{"compound": "near-interface V_O–S complex for HfO2/SiO2 on Si(001)", "system": "depth 0.1 Å into a-SiO2 above interface 1, the upper Si(001) face", "method": "DFT-r2SCAN", "remark": "one site in one model; includes a wider rearrangement of the stack; not checked against measurements", "energy required to remove the S atom to a free neutral atom at fixed defect charge 0 [eV]": 3.89, "BE relative to gas-phase atomic S (EF − EV = 0 in Si, positive = favorable binding) [eV]": 3.89, "binding energy Eb with respect to a free S atom (EF at Si mid-gap, Eb > 0 if bound) [eV]": 3.89, "binding energy Eb with respect to a free S atom (EF at the Si CBM, Eb > 0 if bound) [eV]": 3.89}
{"compound": "V_O + S near the interface of amorphous Al2O3 on beta-Ga2O3(-201)", "system": "1.1 Å from interface 1 on the amorphous Al2O3 side", "method": "DFT-HSE06", "remark": "one site in one model; not checked against measurements", "energy required to remove the S atom to a free neutral atom at fixed defect charge +1 [eV]": 3.44, "energy required to remove the S atom to a free neutral atom at fixed defect charge 0 [eV]": 5.14, "binding energy (positive if bound) relative to a free S atom (Fermi level at the CBM of β-Ga2O3) [eV]": 5.14}